Computed values

| crystal | space group | system | method | volume per atom [Å^3/atom] |
|---|---|---|---|---|
| KTaF6 | Fm-3m, No. 225 | - | PBEsol | 23.6 |
| Mo3WO12 | P1 | +1.5% biaxial strain in the (001) plane | PBEsol | 13.7 |